First-principles data

Crystal & Space group & System & Method & Remark & Result \\
\hline
substitutional Zn on an Hf site near the amorphous HfO2/amorphous InGa3Zn2O8 interface & - & 5.6 Å into the amorphous HfO2 from interface 2, at a site bonded to 7 O & DFT-r2SCAN & one site in one model; one charge is only metastable; the glass itself may hold the carrier; includes a wider rearrangement of the stack; involves a charge at which the stack's own anions bond to each other; not converged with the cell's size; the same calculation in HSE06 missed its lab check & (+2/0) charge transition level above the a-InGa3Zn2O8 VBM -0.01 eV; (+1/0) charge transition level above the a-InGa3Zn2O8 VBM -0.16 eV \\
Ag & Fm-3m & Zn migration by the vacancy mechanism, path: the lowest for long-range travel, on Ag's site, paired with a vacancy of Ag & DFT-PBEsol & - & E_m 0.58 eV \\
cubic yttria & - & pair made of O-site N and a vacancy on the Y sublattice, charge 0, spin 1, on the Y site with 6 O at a mean 2.28 Å, about C1 symmetry, nucleus: O with 4 Y at 2.29 to 2.31 Å, 3.06 Å from the atom with the most spin & DFT-HSE06 & - & ¹⁷O principal hyperfine coupling constant (smallest in magnitude) -0.61 MHz; principal component of A(¹⁷O) with the second-largest magnitude -0.64 MHz; largest-magnitude principal value of the ¹⁷O hyperfine tensor -4.59 MHz; core spin-polarisation contribution to A_iso(¹⁷O) 0.88 MHz \\
clean Rh(111) surface & - & C atom (in C2H5; bonded to 2 H and C, and to Rh of the surface; one of 2 alike) of the adsorbed product of the step ZnEt* → Zn* + Et* (earlier: ZnEt2 dissociates at its bond to Et), coverage 1.01 per nm² & RPBE ΔSCF on r2SCAN+rVV10 geometries & not checked against measurements; the product may have lower forms & C 1s core-level shift vs. C bonded to 3 H and C in gaseous DEZ (adsorbate-free surface work function added) -2.29 eV \\
bare tetragonal SrTiO3(001), TiO2-ended & - & ordered monolayer of the carboxylic acid C5H10O2 (R-COOH → RCOO* + H*, R = butyl, H* on a surface anion), 4.95 molecules per nm², 3 per cell & rev-vdW-DF2 & not checked against measurements & average reaction energy per adsorbate (uncoated surface and gas as reference, negative = favourable) -1.98 eV; reaction energy per unit area relative to the uncoated surface and gas-phase molecules (negative = favorable) -9.8 eV/nm² \\
Cl diffusion along the Σ19 (331)[1-10] symmetric tilt grain boundary in fcc Cu & - & - & RPBE & the same calculation in r2SCAN missed its lab check & E_seg relative to the most stable bulk Cu site (negative = bound) -0.87 eV \\
decomposition of ScBr3* to ScBr2* + Br* over Al/Sc-terminated Al3Sc(111) in the presence of coadsorbed CH3 (8.6 nm⁻²) & - & 1.16 nm² cell & harmonic transition-state theory on RPBE//rev-vdW-DF2 & the barrier may be too high, as the path starts above the reactants' lowest state; the saddle has no imaginary mode on a rigid slab; may be too fast, as any rise to the separated fragments isn't counted & log10 of the reactive uptake coefficient at 300 °C, excluding site blocking by the layer -22.9 \\
glassy GeSe2 & - & reaction Ge-Se + HF → Ge-F + H-Se of one molecule with one Ge-Se bond, at one 2.4 Å bond picked for a low product, with the attacked Ge bonded to 4 Se, and the leaving Se to 2 Ge at an angle of 79° to the bond, in the product & r2SCAN+rVV10 & a learned potential made the glass & attacked-Ge Bader charge 1.37 e; QTAIM charge of the leaving Se atom -0.10 e; QTAIM charge of the molecule's F atom -0.74 e; Bader charge of the transferred hydrogen -0.07 e \\
zinc-blende cadmium sulphide & F-43m & Au interstitial defect, with the pure elements as reservoirs & DFT-HSE06 & a lower state may be missing; not checked against measurements & ΔH_f (E_F = E_VBM + E_g/2) 1.09 eV; stable charge state q at midgap E_F 1 e; energy of formation for net charge +1 with the electron chemical potential at the VBM 0.04 eV \\
HfS2 & P-3m1 & 1T polytype, in tension along [0001], other stresses relaxed & r2SCAN+rVV10 & - & true stress σ at a tensile strain of 12.5% 1.46 GPa; true stress σ at a tensile strain of 15% 1.37 GPa \\
interstitial H in amorphous In-Si-Zn oxide (In:Si:Zn = 3:1:2) & - & mean over sites & HISS & a learned potential made the glass; not checked against measurements; in r2SCAN it would probably ionise first at some sites & E_a,min of a single metal-to-metal H hop, q = -1 0.92 eV \\
a-InGaO (In:Ga = 3:1) & - & O atom (bonded to 3 In at 2.01 to 2.20 Å), defect-free, quenched sample 5 & LAK on r2SCAN geometries & such values missed their lab check; a learned potential made the glass & oxygen-17 quadrupolar coupling C_Q 4.31 MHz \\
hydrolysis of the In–As bond in the InAs cluster model In(OH)2(H2O)-AsH2 by H2O in aqueous solution & - & 4 further explicit waters, in pure water, hydrolysis & ωB97M-V/SMD//B3LYP-D4 & this method missed its lab check; in ωB97M-V/SMD it lies below a neighboring minimum, so is no barrier from that side; includes the metal's uptake of water; the metal may hold too few waters & free energy of the second transition state (In–As bond breaking) relative to the isolated reactants at 25 °C 37.6 kJ/mol \\
hydroxylated (101) surface of α-cristobalite SiO2, 4.9 OH nm⁻², all single silanols & - & reaction O-Fe(iPr-amd)* + NH3 → O-Fe(NH2)* + HiPr-amd (co-reactant's ligand exchange; following O-H* + Fe(iPr-amd)2 → O-Fe(iPr-amd)* + HiPr-amd; the grafted Fe is bonded to one O and one OH of the surface; iPr-amd = N,N'-diisopropylacetamidinato), 1.63 nm² cell & transition-state theory on RPBE//r2SCAN+rVV10 & r2SCAN+rVV10 missed its lab check on barriers & log10(rate/s⁻¹) per free site from the gas at 1 Torr, 100 °C -0.2; log10(rate/s⁻¹) per free site from the gas at 1 Torr, 200 °C 0.2; log10(rate/s⁻¹) per free site from the gas at 1 Torr, 300 °C 0.6; log10(rate/s⁻¹) per free site from the gas at 1 Torr, 400 °C 0.8; log10 of the rate coefficient in s⁻¹ for crossing the barrier out of the adsorbed state at 100 °C 4.7; log10 of the rate coefficient in s⁻¹ for crossing the barrier out of the adsorbed state at 200 °C 6.3 \\
F-doped Zn2SnO4 (P4122), 6.25% F_O, 3.1×10²¹ cm⁻³ & - & periodic array of neutral dopants, site beside 3 Zn and 1 Sn, at the undoped r2SCAN lattice, site symmetry 1, no spin-orbit coupling & TASK on r2SCAN geometries & not checked against measurements; another form is close in energy, and other methods may prefer it & change in energy with doping of the lowest level arising from valence band edge splitting -0.063 eV; spectral weight of the lowest sublevel of the split valence band edge 42 %; shift of the second-lowest VBM sublevel (doped − undoped) 0.045 eV; spectral weight of the second-lowest VBM-derived level 33 % \\
CF3 adsorbed on the Ir(100) surface & - & - & rev-vdW-DF2 & - & net Bader charge of the adsorbate -0.32 e; adsorption-induced work function shift Δφ for a surface area of 1.19 nm² per adsorbate 0.29 eV; upper end of the adsorbate's harmonic vibrational spectrum 992 1/cm \\
a-InGaO (In:Ga = 1:5) & - & O atom (of a hydroxyl; neighbours Ga at 1.84 Å (which has 4 O), Ga at 1.89 Å (5 O); H at 1.027 Å; 1.03 Å from the defect) at interstitial H (charge +1; as a hydroxyl; nearest metals Ga at 2.3 Å, Ga at 2.5 Å, In at 2.8 Å, Ga at 2.8 Å and In at 3.3 Å) & LAK with a full core hole on r2SCAN geometries & such values missed their lab check; a learned potential made the glass; includes a lasting rearrangement of the glass & E_onset(with defect) − E_onset(without defect) for the same atom's O K-edge absorption 0.74 eV; centre-of-gravity shift of the O K-edge absorption spectrum with respect to the same atom in the defect-free cell 1.38 eV \\
zinc-blende GaAs & F-43m & N on As's site next to interstitial H, charge 0, C3v symmetry, local vibrational mode: the highest of 4, mainly a stretch of N-H & DFT-r2SCAN & - & mode kinetic energy fraction on the defect H 0.93; mode kinetic energy fraction on the defect N 0.07; displacement angle θ relative to ⟨111⟩ (defect H) 0 ° \\
amorphous In-Zn oxide (In:Zn = 1:1) & - & In atom (bonded to 5 O at 2.07 to 2.28 Å), defect-free, quenched sample 7 & r2SCAN with semicore states & such values missed their lab check, which had only other elements; a learned potential made the glass; the sign means little, as η is near 1 & C_Q(¹¹⁵In) -180 MHz \\
gas-phase reaction W(NH2)3F3 + NH3 → W(NH2)4F2 + HF & - & - & r2SCAN-D4//ωB97X-D3(BJ) & the same calculation in ωB97M-V missed its lab check on activation energies; the saddle lies below the separated products & enthalpic barrier at 298 K from infinitely separated reactants along the singlet reaction path 75.1 kJ/mol \\
a-GaZnO (Ga:Zn = 1:2) & - & Zn atom (bonded to 5 O; 3.04 Å from the defect) at interstitial H (charge -1; as a hydroxyl; nearest metals Zn at 2.5 Å, Ga at 2.5 Å, Zn at 2.6 Å, Zn at 2.7 Å and Zn at 3.0 Å) & LAK on r2SCAN geometries & such values missed their lab check; a learned potential made the glass; metals trap two of the electrons, and in HSE06 such forms are almost never as stable as charge +1; includes a lasting rearrangement of the glass & C_Q (e²qQ/h) of ⁶⁷Zn 21.7 MHz \\
a CuInP2S6-type monolayer of CuInP2Se6 & - & at -1% biaxial strain, in a form with no polar shift, on the polar form's lattice & HSE06 on r2SCAN+rVV10 geometries & not checked against measurements & energy difference from the polar phase 75.13 meV per 10-atom cell \\
a-InGaO (In:Ga = 1:2) & - & Ga atom (bonded to 4 O; 2.98 Å from the defect) at interstitial H (charge -1; as H on metal; nearest metals In at 1.7 Å, In at 2.3 Å, Ga at 3.0 Å, In at 3.1 Å and Ga at 3.1 Å) & DFT-r2SCAN & not checked against measurements; a learned potential made the glass; usually not the lowest form at this charge; without the cell's charged background, about 0.2 eV higher per unit of positive charge; with the core hole its sign may differ & initial-state Ga 1s core-level shift (CLS) from the mean Ga binding energy in the defect-free film 0.59 eV; defect-induced initial-state shift in the Ga 1s binding energy of the same atom 0.08 eV \\
gaseous SiF3(OtBu) & - & name: (tert-butoxy)trifluorosilane & G0W0@ωB97X-D3(BJ)//ωB97X-D3(BJ) & - & binding energy of occupied level 1, counted from the highest, with levels of like energy grouped 11.6 eV; binding energy of occupied level 2, counted from the highest, with levels of like energy grouped 11.9 eV; binding energy of occupied level 3, counted from the highest, with levels of like energy grouped 13.4 eV; binding energy of occupied level 4, counted from the highest, with levels of like energy grouped 13.7 eV; binding energy of occupied level 5, counted from the highest, with levels of like energy grouped 14.1 eV; binding energy of occupied level 6, counted from the highest, with levels of like energy grouped 14.7 eV \\